At the MEAM (force field) level, a (100)-oriented Fe₈Pt surface (I4/mmm) (4.3 Å thick film) shows a surface energy of 2.47 J/m².

At the EAM (force field) level, a (0001)-oriented PtNi₂Cu₃ surface (R3̄m) (12.5 Å thick film) shows a surface energy of 2.05 J/m².

At the HSEsol level, a (112̄0)-oriented VPdS₂ surface (P6̄m2) (6.1 Å thick film) (remark: doubtful: it includes the strain energy of another functional's geometry) shows a surface energy of 1.22 J/m².

According to HISS, a (101)-oriented La₃Zn₂ surface (I4/mmm) (7.3 Å thick film) (remark: doubtful: it includes the strain energy of another functional's geometry) has a surface energy of 0.95 J/m².